Formula	Space group	Case	Functional	Remark	Surface energy σ [J/m2]
Nb2O7Sn2	I-42d	(100) surface plane	DFT-r2SCAN	perhaps lowered by a distortion	0.4
GaInSc4	P-6m2	(11-20) surface plane	DFT-r2SCAN	-	1.2
Ir5Na2Si5Th2	P4/mmm	(001) surface plane	r2SCAN+rVV10	-	0.3
NbSi2Zr2	P4/mbm	(201) surface plane	DFT-r2SCAN	-	2.2
Fe8Ga	I4/mmm	(101) surface	DFT-r2SCAN	-	2.3
thallous tungstate	P212121	(102) surface plane	r2SCAN+rVV10	perhaps lowered by a distortion	0.3
N3Sc4	R-3m	(01-18) surface plane	DFT-r2SCAN	-	1.4
AlIr2O6	Pbcn	(100) surface plane	DFT-r2SCAN	-	1.7
Ge3O12Te2	P21/c	(001) surface plane	DFT-r2SCAN	-	1.1
Ba2HO2Pd	Immm	(110) surface plane	r2SCAN+rVV10	-	0.7
LaNNiTh	Cmcm	(010) surface plane, non-spin-polarized	DFT (LDA)	-	1.0
Hf6Ge11	P1	(212) surface	DFT-r2SCAN	-	1.4
MoO6W	P3m1	(10-10) surface plane	DFT-r2SCAN	-	0.6
Pa2U2Hf5P10	P-1	(001) surface	DFT-r2SCAN	-	1.4
Cu3MnRb6S8Se4Ta2	Fddd	(001) surface plane	DFT-r2SCAN	-	0.1
Ni2SiTa	P63/mmc	(11-22) surface plane, non-spin-polarized	DFT-PBEsol	-	2.9